Simulation summary

According to hybrid DFT (HSE06), Ni2 P4 Pd2 Ti3 [Pm, #6] has a computed band gap E_g of 0.00 eV. According to DFT (r2SCAN), Ta1 W3 [Immm, #71] has a R(450 nm) of 52 %, a R(550 nm) of 54 %, a R(633 nm) of 58 % and a R(650 nm) of 59 %. According to DFT (r2SCAN), Zr(C2O4)(OH)2 [C2/c, #15] has a bulk modulus B_0 of 63 GPa. According to r²SCAN+rVV10, La6GeP2Se3 [C2/m] has a worst-axis ρ_0λ of 28.0 ×10⁻¹⁶ Ω m². According to DFT (r2SCAN), Ag1 Al3 La3 Sn2 [P-62m, #189] has a worst-axis ρ_0λ of 36.9 ×10⁻¹⁶ Ω m². At the DFT (r2SCAN) level, MgNi2Si [P63/mmc] shows an E_form of -0.42 eV atom⁻¹. According to r²SCAN+rVV10, Ag1 Cl6 Tl2 Y1 [P2_1/c, #14] has a distance between the nearest yttrium and chlorine atoms of 2.63 angstrom, a distance between the nearest silver and chlorine atoms of 2.71 angstrom and a distance between the nearest thallium and chlorine atoms of 3.17 angstrom. At the r²SCAN shifted to the HSE06 gap level, AmTa2O7 [C2/m] shows a computed energy difference ΔE (absorption onset minus band gap) of 0.28 eV, a direct-transition absorption onset at α = 10 × 10⁴ cm⁻¹ of 2.74 eV, a direct optical absorption coefficient α at λ = 589 nm of 4.6 per μm and a maximum theoretical PV efficiency for a 0.5-micrometer-thick absorber (direct absorption only) of 18.7 %. According to DFT (r2SCAN), MnS2 [Fd-3m] has a wavelength of the dip in R(λ) of 470 nm and a dip reflectance of 37 %. According to r²SCAN+U, Ca2ZrVO6 [P21/c] has a hole effective mass m_h* at 20° to the [101] axis of 5.2 m_e, a hole effective mass m_h* at 15° to the [10−1] axis of 7.2 m_e and a hole effective mass along [010] of 8.8 m_e. At the DFT (r2SCAN) level, B2 Ca1 Ru2 [C2/c, #15] shows an average partial charge on calcium by Bader partitioning of 1.41 e, an average partial charge on ruthenium by Bader partitioning of -0.45 e and an average partial charge on boron by Bader partitioning of -0.25 e. According to r²SCAN+rVV10, F4 Ge1 Zn1 [P-1, #2] has an average partial charge on zinc by Bader partitioning of 1.53 e, an average partial charge on germanium by Bader partitioning of 1.52 e and an average partial charge on fluorine by Bader partitioning of -0.76 e. At the r²SCAN+rVV10 level, Au3 Bi2 Cs2 K1 [R-3m, #166] shows a distance between the nearest gold and bismuth atoms of 2.75 angstrom, a d_NN(Cs–Cs) of 3.62 angstrom and a distance between the nearest potassium and gold atoms of 4.21 angstrom. At the hybrid DFT (HSE06) level, Si1 Te2 [I-42d, #122] shows a computed lowest direct bandgap of 2.15 eV, a bandgap calculated with spin–orbit coupling (SOC) of 1.36 eV and a computed spin-orbit-corrected direct band-gap energy of 1.95 eV. At the DFT (r2SCAN) level, Ac1 O7 Rb1 Ta2 [P4/mmm, #123] shows a G of 30.2 GPa, a Young's modulus of 81.4 GPa, a Poisson's ratio σ of 0.35, a D_calc of 7.58 g/cm3, a K of 82.0 GPa and a universal anisotropy index (5G_V/G_R + K_V/K_R − 6) of 16. At the DFT (r2SCAN) level, Au1 Ba3 Sr1 [Pm-3m, #221] shows an elastic constant C11 of 27.9 GPa, an elastic constant C12 of 9.7 GPa and an elastic constant C44 of 8.2 GPa. According to DFT (r2SCAN), Cu2 Hf1 Sn4 Ti1 [P4mm, #99] has a R(450 nm) of 55 %, a R(550 nm) of 55 %, a R(633 nm) of 56 % and a R(650 nm) of 56 %. According to DFT (r2SCAN), Ge1 Pd2 Ti1 [I4/mmm, #139] has an electric field gradient (EFG) V_zz at palladium nuclei of 2.91 ×10²¹ V/m², an electric field gradient asymmetry η at the palladium nucleus of 0.00, a magnitude of the Pd quadrupole coupling constant of 46.5 MHz, a maximum palladium nuclear quadrupole resonance (NQR) frequency of 13.9 MHz, an electric field gradient (EFG) V_zz at titanium nuclei of 3.33 ×10²¹ V/m² and an electric field gradient asymmetry η at the titanium nucleus of 0.00. At the DFT (r2SCAN) level, Au [I4/mmm] shows an average QTAIM atomic volume of Au of 17.7 Å³. At the DFT (r2SCAN) level, La1 Nb3 O9 [P2_1/m, #11] shows an elastic constant C44 of 50.3 GPa, an elastic constant C55 of 99.0 GPa, an elastic constant C66 of 80.5 GPa, an elastic constant C15 of -1.3 GPa, an elastic constant C25 of 12.4 GPa and an elastic constant C35 of -4.6 GPa. At the DFT (r2SCAN) level, Ge2 Rh3 Sr1 [Imma, #74] shows a ħω_p (intraband, unscreened) of 4.07 eV, a smallest principal Drude plasma energy ħω_p of 2.13 eV, an energy of the lowest plasmon mode of 16.10 eV, a LSPR quality factor −ε′/ε″ (λ = 633 nm) of 0.06, a solar energy absorption of an opaque layer of 44 % and a daylight transmission at 10 nm thickness of 28 %. At the DFT (r2SCAN) level, Pb2SnF8 [C2/m] shows a CBM effective mass of 0.99 m_e. At the DFT (r2SCAN) level, Bi2 Ge1 O5 [C2/c, #15] shows a computed band gap E_g of 3.11 eV. Experimentally, Bi2 Ge1 O5 (orthorhombic, Cmc21) has an optical gap of 3.35 eV (powder, nanostructure, from absorption edge near 370 nm, nanosheet microflowers, UV-vis diffuse reflectance). According to r²SCAN shifted to the HSE06 gap, epsilon-Ag2V4O11 has a refractive index for 589 nm light polarised parallel to the c-axis of 2.72, a n (E ∥ b, λ = 589 nm) of 2.74 and an index of refraction for 589 nm light polarized perpendicular to the bc-plane of 3.02. According to DFT (r2SCAN), ordered Mg0.4Zn0.6 [Fdd2, #43] has a R(450 nm) of 84 %, a R(550 nm) of 85 %, a R(633 nm) of 86 % and a R(650 nm) of 86 %. At the DFT (r2SCAN) level, Mg1 O6 Pt1 Te1 [P-31c, #163] shows an electric field gradient (EFG) V_zz at oxygen nuclei of -14.8 ×10²¹ V/m², an electric field gradient asymmetry η at the oxygen nucleus of 0.40, a magnitude of the O quadrupole coupling constant of 9.15 MHz and a maximum oxygen nuclear quadrupole resonance (NQR) frequency of 2.66 MHz. According to DFT (r2SCAN), LaCuGa2 [Cmmm] has an average QTAIM atomic volume of La of 22.9 Å³, an average QTAIM atomic volume of Cu of 16.4 Å³ and an average QTAIM atomic volume of Ga of 21.1 Å³. According to r²SCAN+U, weberite Na2NiInF7 has a hole effective mass along [010] of 3.1 m_e, a m_h* (∥ a) of 16 m_e and a m_h* (∥ c) of 30 m_e. At the DFT (r2SCAN) level, AgSnNb2S4 [P-3m1] shows an elastic constant C11 of 152 GPa, an elastic constant C12 of 43.3 GPa, an elastic constant C13 of 36.5 GPa, an elastic constant C33 of 228 GPa, an elastic constant C44 of 10.6 GPa and an elastic constant C14 of 0.2 GPa. At the DFT (r2SCAN) level, Ag1 In4 Rh5 [P4/mmm, #123] shows a Rh 4d partial density of states at the Fermi level per eV per Rh atom of 0.48, an Ag 4d partial density of states at the Fermi level per eV per Ag atom of 0.11, an In 5s partial density of states at the Fermi level per eV per In atom of 0.011 and an In 5p partial density of states at the Fermi level per eV per In atom of 0.11. At the DFT (r2SCAN) level, Ga16 Pt3 Y4 [P4/mmm, #123] shows an ε_1 at 633 nm of -1.6 and an imaginary part of the dielectric constant at a wavelength of 633 nm of 31. According to r²SCAN+rVV10, Br1 Ce1 F1 I1 [R3m, #160] has a distance between the nearest cerium and fluorine atoms of 2.43 angstrom, a distance between the nearest bromine and fluorine atoms of 3.09 angstrom and a distance between the nearest cerium and iodine atoms of 3.30 angstrom.